Crystal; Method; Remark; Hopping diffusion barrier in the easiest direction [eV]
a single Cu adatom on Cu(111) with a quarter monolayer of Cl; RPBE; "not checked against measurements; the added element's arrangement is assumed"; 0.380
isolated Ru adatom on Ru(0001) with in-surface Ta at a concentration of 1/4 ML; RPBE; "not checked against measurements; functionals disagree on its spin; the added element's arrangement is assumed"; 0.469